We ran r2SCAN meta-GGA on an O atom (bonded to 1 In, 1 Ga and 1 Zn at 1.82 to 2.15 Å) in amorphous InGaZnO4 (cooled at 270 K/ps) (defect-free, quenched sample 2) (remark: such values missed their lab check; a learned potential made the glass; the sign means little, as η is near 1) and found that its quadrupole coupling C_Q of ¹⁷O is -4.02 MHz and its field-gradient asymmetry η is 1. When an O atom (bonded to 1 In and 2 Ga; 3.57 Å from the defect) at an O vacancy holding one H (charge +1; as H on metal; the missing O was bonded to 2 In and 2 Ga; nearest metals Ga at 1.8 Å, Ga at 2.2 Å, In at 2.3 Å, In at 2.7 Å and Ga at 3.5 Å) in amorphous ternary oxide containing indium and gallium in a mole ratio of 1 to 2 is calculated with r2SCAN meta-GGA (remark: such values missed their lab check; a learned potential made the glass; includes a lasting rearrangement of the glass), the quadrupole coupling C_Q of ¹⁷O is 5.13 MHz and the field-gradient asymmetry η is 0.28. When an O atom (bonded to 3 In and 1 Ga; 2.73 Å from the defect) at an O vacancy (charge +2; the missing O was bonded to 2 In, 1 Ga and 1 Zn; nearest metals Ga at 2.3 Å, In at 2.3 Å, In at 2.5 Å, Zn at 2.7 Å and In at 3.6 Å) in amorphous multicomponent oxide with In, Ga and Zn cations in a mole ratio of 4:1:1 is calculated with LAK on r2SCAN geometries (remark: such values missed their lab check; a learned potential made the glass; includes a lasting rearrangement of the glass), the quadrupole coupling C_Q of ¹⁷O is 2.53 MHz. When an O atom (bonded to 3 In and 1 Ga at 2.03 to 2.18 Å) in amorphous In-Ga oxide (In:Ga = 1:1) (defect-free, quenched sample 4) is calculated with LAK on r2SCAN geometries (remark: such values missed their lab check; a learned potential made the glass), the quadrupole coupling C_Q of ¹⁷O is 1.99 MHz. When an O atom (bonded to 2 In, 1 Ga and 1 Zn; 2.90 Å from the defect) at an O vacancy holding two H (charge 0; as two H on metals; the missing O was bonded to 3 In; nearest metals In at 2.0 Å, In at 2.4 Å, In at 2.5 Å, In at 2.6 Å and In at 3.1 Å) in amorphous In-Ga-Zn oxide (In:Ga:Zn = 5:1:6) is calculated with r2SCAN meta-GGA (remark: such values missed their lab check; a learned potential made the glass; includes a lasting rearrangement of the glass; the sign means little, as η is near 1), the quadrupole coupling C_Q of ¹⁷O is -1.53 MHz and the field-gradient asymmetry η is 0.96. We ran LAK on r2SCAN geometries on an O atom (bonded to 3 Ga; 2.53 Å from the defect) at an O vacancy holding one H (charge -1; as H on metal; the missing O was bonded to 3 Ga; nearest metals Ga at 1.8 Å, Ga at 1.9 Å, Ga at 2.4 Å, Ga at 3.3 Å and Ga at 3.6 Å) in amorphous Ga2O3 (remark: such values missed their lab check; a learned potential made the glass; metals trap two of the electrons, and in HSE06 such forms are almost never as stable as charge +1) and found that its quadrupole coupling C_Q of ¹⁷O is 6.22 MHz. When an O atom (bonded to 2 In and 2 Zn; 3.71 Å from the defect) at an O vacancy (charge 0; the missing O was bonded to 2 In and 1 Zn; nearest metals In at 1.7 Å, Zn at 1.7 Å, In at 1.8 Å, Zn at 3.4 Å and Zn at 3.5 Å) in amorphous ternary oxide containing indium and zinc in a mole ratio of 1 to 1 is calculated with LAK on r2SCAN geometries (remark: such values missed their lab check; a learned potential made the glass), the quadrupole coupling C_Q of ¹⁷O is -1.96 MHz. We ran HSE06 on r2SCAN geometries on an O atom (bonded to 2 Ga and 2 Zn; 3.25 Å from the defect) at interstitial H (charge +1; as a hydroxyl; nearest metals Ga at 2.5 Å, Zn at 2.6 Å, Ga at 2.8 Å, Ga at 3.4 Å and Zn at 3.5 Å) in amorphous ternary oxide containing gallium and zinc in a mole ratio of 5 to 1 (remark: such values missed their lab check; a learned potential made the glass; includes a lasting rearrangement of the glass) and found that its quadrupole coupling C_Q of ¹⁷O is 2.41 MHz. We ran HSE06 on r2SCAN geometries on an O atom (bonded to 1 In, 1 Ga and 1 Zn; 3.34 Å from the defect) at an O vacancy (charge +2; the missing O was bonded to 1 Ga and 3 Zn; nearest metals Zn at 1.9 Å, Zn at 2.4 Å, Ga at 2.8 Å, Zn at 3.0 Å and Zn at 3.1 Å) in amorphous multicomponent oxide with In, Ga and Zn cations in a mole ratio of 1:3:6 (remark: such values missed their lab check; a learned potential made the glass) and found that its quadrupole coupling C_Q of ¹⁷O is 5.31 MHz. We ran LAK on r2SCAN geometries on an O atom (bonded to 2 In and 2 Zn; 2.58 Å from the defect) at an O vacancy holding one H (charge +1; as H on metal; the missing O was bonded to 3 In and 1 Ga; nearest metals In at 2.0 Å, In at 2.2 Å, In at 2.3 Å, Ga at 2.8 Å and Zn at 3.2 Å) in amorphous multicomponent oxide with In, Ga and Zn cations in a mole ratio of 3:1:2 (remark: such values missed their lab check; a learned potential made the glass) and found that its quadrupole coupling C_Q of ¹⁷O is -1.63 MHz. We ran LAK on r2SCAN geometries on an O atom (bonded to 1 In and 3 Zn; 3.54 Å from the defect) at an O vacancy (charge +2; the missing O was bonded to 1 In, 1 Ga and 2 Zn; nearest metals Zn at 2.4 Å, In at 2.4 Å, Zn at 2.6 Å, Ga at 2.8 Å and Ga at 3.6 Å) in amorphous In-Ga-Zn oxide (In:Ga:Zn = 1:1:2) (remark: such values missed their lab check; a learned potential made the glass; includes a lasting rearrangement of the glass) and found that its quadrupole coupling C_Q of ¹⁷O is 3.15 MHz. When an O atom (bonded to 2 In and 1 Zn; 2.52 Å from the defect) at interstitial H (charge -1; as H on metal; nearest metals Zn at 1.7 Å, In at 1.9 Å, Zn at 2.3 Å, In at 2.7 Å and In at 3.3 Å) in amorphous multicomponent oxide with In, Ga and Zn cations in a mole ratio of 3:1:1 is calculated with HSE06 on r2SCAN geometries (remark: such values missed their lab check; a learned potential made the glass; usually not the lowest form at this charge; includes a lasting rearrangement of the glass), the quadrupole coupling C_Q of ¹⁷O is 3.98 MHz. When an O atom (bonded to 1 In and 3 Zn at 1.91 to 2.17 Å) in amorphous multicomponent oxide with In, Ga and Zn cations in a mole ratio of 1:1:4 (pristine, quenched model 2) is calculated with LAK on r2SCAN geometries (remark: such values missed their lab check; a learned potential made the glass), the quadrupole coupling C_Q of ¹⁷O is -1.28 MHz. We ran r2SCAN meta-GGA on an O atom (bonded to 1 In, 1 Ga and 1 Zn at 1.83 to 2.11 Å) in amorphous multicomponent oxide with In, Ga and Zn cations in a mole ratio of 1:4:1 (pristine, quenched model 1) (remark: such values missed their lab check; a learned potential made the glass) and found that its quadrupole coupling C_Q of ¹⁷O is 5.19 MHz and its field-gradient asymmetry η is 0.43. We ran LAK on r2SCAN geometries on an O atom (bonded to 1 In, 1 Ga and 2 Zn; 2.73 Å from the defect) at an O vacancy holding one H (charge -1; as H on metal; the missing O was bonded to 3 In and 1 Zn; nearest metals In at 2.0 Å, In at 2.1 Å, Zn at 2.3 Å, In at 2.5 Å and Zn at 3.3 Å) in amorphous In-Ga-Zn oxide (In:Ga:Zn = 2:1:1) (remark: such values missed their lab check; a learned potential made the glass; it may ionize in a larger cell; metals trap two of the electrons, and in HSE06 such forms are almost never as stable as charge +1; includes a lasting rearrangement of the glass) and found that its quadrupole coupling C_Q of ¹⁷O is 2.62 MHz. When an O atom (bonded to 3 In; 3.28 Å from the defect) at interstitial H (charge +1; as a hydroxyl; nearest metals In at 2.6 Å, In at 2.7 Å, In at 2.7 Å, In at 2.8 Å and In at 3.0 Å) in amorphous ternary oxide containing indium and zinc in a mole ratio of 5 to 1 is calculated with r2SCAN meta-GGA (remark: such values missed their lab check; a learned potential made the glass), the quadrupole coupling C_Q of ¹⁷O is 5.62 MHz and the field-gradient asymmetry η is 0.64. When an O atom (bonded to 2 In and 2 Zn; 2.75 Å from the defect) at an O vacancy holding one H (charge -1; as H on metal; the missing O was bonded to 2 In and 1 Ga; nearest metals Ga at 1.7 Å, In at 2.1 Å, Zn at 2.7 Å, In at 3.4 Å and Zn at 3.5 Å) in amorphous multicomponent oxide with In, Ga and Zn cations in a mole ratio of 4:2:3 is calculated with HSE06 on r2SCAN geometries (remark: such values missed their lab check; a learned potential made the glass; it may ionize in a larger cell; metals trap two of the electrons, and in HSE06 such forms are almost never as stable as charge +1; includes a lasting rearrangement of the glass; the sign means little, as η is near 1), the quadrupole coupling C_Q of ¹⁷O is -2.37 MHz. When an O atom (bonded to 1 In and 3 Zn; 3.23 Å from the defect) at an O vacancy (charge 0; the missing O was bonded to 1 In and 3 Zn; nearest metals Zn at 1.7 Å, Zn at 1.8 Å, Zn at 2.1 Å, In at 2.2 Å and Zn at 2.9 Å) in amorphous ternary oxide containing indium and zinc in a mole ratio of 1 to 5 is calculated with LAK on r2SCAN geometries (remark: such values missed their lab check; a learned potential made the glass; it may ionize in a larger cell), the quadrupole coupling C_Q of ¹⁷O is -1.28 MHz. We ran LAK on r2SCAN geometries on an O atom (bonded to 2 Ga and 1 Zn at 1.80 to 1.96 Å) in amorphous multicomponent oxide with In, Ga and Zn cations in a mole ratio of 1:3:2 (pristine, quenched model 5) (remark: such values missed their lab check; a learned potential made the glass) and found that its quadrupole coupling C_Q of ¹⁷O is 5.06 MHz. We ran HSE06 on r2SCAN geometries on an O atom (bonded to 2 In and 1 Zn; 2.55 Å from the defect) at interstitial H (charge -1; as a hydroxyl; nearest metals Zn at 2.5 Å, Zn at 2.5 Å, Zn at 2.5 Å, Ga at 3.2 Å and Ga at 3.2 Å) in amorphous multicomponent oxide with In, Ga and Zn cations in a mole ratio of 1:2:1 (remark: such values missed their lab check; a learned potential made the glass; metals trap two of the electrons, and in HSE06 such forms are almost never as stable as charge +1; includes a lasting rearrangement of the glass) and found that its quadrupole coupling C_Q of ¹⁷O is 5.87 MHz. We ran LAK on r2SCAN geometries on an O atom (bonded to 3 In and 1 Ga; 3.31 Å from the defect) at an O vacancy (charge 0; the missing O was bonded to 1 In and 2 Ga; nearest metals Ga at 1.6 Å, Ga at 1.6 Å, In at 2.7 Å, Ga at 3.2 Å and Zn at 3.3 Å) in amorphous multicomponent oxide with In, Ga and Zn cations in a mole ratio of 2:1:2 (remark: such values missed their lab check; a learned potential made the glass) and found that its quadrupole coupling C_Q of ¹⁷O is -3.30 MHz. We ran HSE06 on r2SCAN geometries on an O atom (of a hydroxyl; neighbours Zn at 2.02 Å (which has 4 O), Zn at 2.08 Å (4 O), Zn at 2.15 Å (4 O); H at 0.973 Å; 0.97 Å from the defect) at interstitial H (charge -1; as a hydroxyl; nearest metals Zn at 2.4 Å, Zn at 2.4 Å, Zn at 2.4 Å, Ga at 2.9 Å and Zn at 2.9 Å) in amorphous ternary oxide containing gallium and zinc in a mole ratio of 1 to 5 (remark: such values missed their lab check; a learned potential made the glass; metals trap two of the electrons, and in HSE06 such forms are almost never as stable as charge +1) and found that its quadrupole coupling C_Q of ¹⁷O is -5.65 MHz and its field-gradient asymmetry η is 0.20. When an O atom (bonded to 2 In, 1 Ga and 1 Zn; 2.89 Å from the defect) at interstitial H (charge +1; as a hydroxyl; nearest metals Zn at 2.5 Å, Zn at 2.6 Å, Ga at 2.7 Å, In at 2.7 Å and In at 2.9 Å) in amorphous multicomponent oxide with In, Ga and Zn cations in a mole ratio of 2:2:1 is calculated with r2SCAN meta-GGA (remark: such values missed their lab check; a learned potential made the glass), the quadrupole coupling C_Q of ¹⁷O is -2.16 MHz and the field-gradient asymmetry η is 0.89. We ran LAK on r2SCAN geometries on an O atom (bonded to 2 In and 1 Ga; 3.24 Å from the defect) at an O vacancy (charge +2; the missing O was bonded to 3 In; nearest metals In at 2.3 Å, In at 2.5 Å, In at 2.6 Å, In at 2.6 Å and Ga at 3.5 Å) in amorphous ternary oxide containing indium and gallium in a mole ratio of 3 to 1 (remark: such values missed their lab check; a learned potential made the glass) and found that its quadrupole coupling C_Q of ¹⁷O is 5.12 MHz.